Simulation summary

At the HISS level, the (100) surface of NpPd2Si2 (I4/mmm) (4.0 Å film) (remark: not the ground state) shows an electronic DOS in a window of about ±0.2 eV centered on the Fermi energy of 0.511 states/eV per atom, a near-EF spin polarization of -2.64 % and a highest spin magnetic moment among all atomic sites of 3.801 μ_B.

According to r2SCAN, monoclinic ordered Zn0.2Cd0.8Se0.4S0.6 (C2, monoclinic) has a theoretical band gap Eg of 1.4 eV.

According to SCAN+rVV10, tetragonal Zr2TiC3 (I4/mmm, tetragonal) has an electronic DOS in a window of about ±0.4 eV centered on the Fermi energy of 0.138 states/eV per atom.

At the PBEsol level, Si-site Sb (Sb(Si)) (next to 3 Ge and 1 Si) in orthorhombic ordered Si0.5Ge0.5 (Amm2, orthorhombic) (biaxial ε∥ = +1.5% on (10-10), 25% Sb) shows a theoretical energy gap between occupied and unoccupied states of 0.000 eV.

According to r2SCAN, V substituting for Mn (site 1 of 4) in Mn (I-43m) (1 in 29) (remark: doubtful) has an electronic DOS in a window of about ±0.4 eV centered on the Fermi energy of 0.866 states/eV per atom, a near-EF spin polarization of 1.24 %, a total magnetization of the cell of 28.29 μ_B and a highest spin magnetic moment among all atomic sites of 3.907 μ_B.

At the LDA level, tetragonal trititanium aluminide (100) (I4/mmm, tetragonal) (d_slab = 7.9 Å) (remark: doubtful: it includes the strain energy of another functional's geometry) shows a surface energy per unit area of 2.1 J m-2.

According to HSE06, tetragonal CaMgY2 (110) (P4/mmm, tetragonal) (d_slab = 7.9 Å) has a theoretical band gap Eg of 0.0 eV.

At the PBEsol level, rhombohedral ordered K0.5Li0.5NbO3 (R3, rhombohedral) shows an orientationally averaged electronic relative permittivity εr,∞ of 5.283, a long-wavelength refractive index n∞ averaged over polarisation directions of 2.299 and a birefringence Δn (ne − no) of -0.104.

According to HISS, LaScGe2O7 (C2) has a theoretical largest spacing between adjacent energy levels near the Fermi level of 6.797 eV and a theoretical energy gap between occupied and unoccupied states of 6.797 eV.

At the HSE06 level, hexagonal ordered RhZn2Ge0.5Si0.5 (11-20) (P-6m2, hexagonal) (d_slab = 10.2 Å) (remark: doubtful: it includes the strain energy of another functional's geometry) shows a surface energy per unit area of 1.4 J m-2.

At the PBEsol level, hexagonal Cr4AuGaC2 (P-6m2, hexagonal) shows a V/N of 11 A^3/atom.

According to HSE06, tetragonal La3AuZn2 (110) (P4/mmm, tetragonal) (d_slab = 10.5 Å) has an electronic DOS in a window of about ±0.2 eV centered on the Fermi energy of 0.660 states/eV per atom.

According to rVV10, a two-dimensional structure of monoclinic ordered ZrS0.5Se0.5Te (Pm, monoclinic) (3 layers thick) has an electronic DOS in a window of about ±0.2 eV centered on the Fermi energy of 0.209 states/eV per atom.

According to HSE06, ZnGe2O5 (C2/c) has a theoretical band gap Eg of 3.9 eV.

According to LDA (VWN), YRhCd4 (F-43m) (remark: doubtful: the gap is so narrow that the bands may be crossed or inverted) has a theoretical band gap Eg of 0.0 eV.

At the r2SCAN level, monoclinic Sr2Pd2In3 (001) (C2/m, monoclinic) (d_slab = 7.0 Å) shows a surface energy per unit area of 0.9 J m-2.

According to r2SCAN+SOC, orthorhombic V11Ru (001) (Immm, orthorhombic) (d_slab = 18.7 Å) (remark: doubtful: it includes the strain energy of another functional's geometry) has a surface energy per unit area of 2.9 J m-2.

At the HSE06 level, Te substituting for P in CaRuFeP2 (I-4m2) (1 in 10) shows an electronic DOS in a window of about ±0.4 eV centered on the Fermi energy of 0.237 states/eV per atom.

According to r2SCAN, tetragonal Nb5Mn (110) (P4/mmm, tetragonal) (d_slab = 9.0 Å) has a surface energy per unit area of 2.3 J m-2.

At the PBEsol level, tetragonal Nb5Ir4Pd (101) (P4/mmm, tetragonal) (d_slab = 8.4 Å) shows a theoretical band gap Eg of 0.0 eV.

According to PBEsol, a neutral Ge-on-Sn antisite defect (Ge(Sn)) (4-fold site) in tetragonal ordered LaIr2Sn1.5Ge0.5 (P-4m2, tetragonal) (supercell size: 30 atoms, reference: pure elements) has a formation energy E_f of -0.6 eV.

At the rMS-RPBEl level, Sb substituting for Ge (site 6 of 8) in SnGe2 (Cm) (1 in 24) shows an electronic DOS in a window of about ±0.4 eV centered on the Fermi energy of 0.189 states/eV per atom.

According to PBEsol, orthorhombic Rb2AgNbS4 (010) (Fddd, orthorhombic) (d_slab = 13.5 Å) has an IP of 4.8 eV.

According to LDA, Hf-site Zr (Zr(Hf)) in rhombohedral ordered HfGa0.5Al1.5 (R-3m, rhombohedral) (1/8 substitution) has an electronic DOS in a window of about ±0.4 eV centered on the Fermi energy of 0.371 states/eV per atom.

At the LDA level, rhombohedral Ta3C2 (0001) (R-3c, rhombohedral) (d_slab = 9.9 Å) shows an electronic DOS in a window of about ±0.2 eV centered on the Fermi energy of 0.631 states/eV per atom.

According to LDA, S substituting for P in B4PAs2Sb (Pmm2) (1 in 8) (remark: doubtful: it includes the strain energy of another functional's geometry) has a substitutional energy of 1.6 eV.

At the BLYP level, a neutral U vacancy (V(U)) in AuCu3-type UPb3 (Pm-3m, cubic) (supercell size: 32 atoms, chemical potential limit: U-rich) (remark: not the ground state; doubtful: it includes the strain energy of another functional's geometry) shows a formation energy E_f of -1.0 eV.

At the HSEsol level, orthorhombic W13Cr3 (Amm2, orthorhombic) shows an electronic DOS in a window of about ±0.4 eV centered on the Fermi energy of 0.362 states/eV per atom.

According to HSE12s, tetragonal Pd6SnTe2 (100) (I4mm, tetragonal) (d_slab = 4.0 Å) (remark: doubtful: it includes the strain energy of another functional's geometry) has a surface energy per unit area of 0.9 J m-2.

At the PBEsol level, I-site Br (Br(I)) (2-fold site) in a sheet of scandium oxyiodide (doped with 25% bromine) (remark: doubtful) shows an E_vac − E_CBM of 3.9 eV.

According to TM, monoclinic ScBiO3 (001) (P2_1/c, monoclinic) (d_slab = 7.5 Å) (remark: doubtful: it includes the strain energy of another functional's geometry) has a surface energy per unit area of 0.6 J m-2.

According to PET-OMat-S (machine-learned potential), MoCu3RuNi3 (Pmm2) has a transverse sound velocity vt of the polycrystalline aggregate of 2.527 km s⁻¹ and a Debye temperature (elastic) of 366.8 K.